Computed values

Crystal & Symmetry & Case & Functional & Remark & Largest single-site spin moment (m$_{max}$) [μB] \\
\hline
SnNiCu$_2$O$_4$ & No. 10 & - & WC & - & 1.538 \\
Cs2ReFBr5 & I4mm & - & HISS & not the ground state & 1.719 \\
VRb$_2$Se$_5$ & No. 5 & - & HSE06 & not the ground state & 1.123 \\
Fr2Na3Br5 & C2/m & neutral H interstitial, 30-atom cell & LDA & doubtful: differences from other cells or methods may come from unequal k-meshes, smearings or other settings & 0.294 \\
scheelite VGdO$_4$ & - & (001) slab, 5.6 Å film & PBEsol & - & 6.843 \\
MnO$_2$ & - & (001) slab, about 10 Å thick & HSEsol & not the ground state & 2.775 \\
TiCl3 & C2/c & - & r²SCAN+D3(BJ) & - & 0.826 \\
Co$_2$CuAs$_2$O$_8$ & No. 2 & (001) slab, 12.4 Å film & PBEsol & - & 2.578 \\
VCoAs & - & (110) film, about 8 Å thick (on the ordered crystal's own axes) & r2SCAN & doubtful & 1.880 \\
MnSr$_3$N$_3$ & No. 176 & (0001) slab, 7.8 Å film & PBEsol & - & 1.058 \\
Al$_2$Co$_3$Fe & No. 123 & - & AM05 & - & 2.756 \\
Nb$_2$FeO$_6$ & No. 12 & (001) slab, 11.9 Å film & HISS & - & 3.551 \\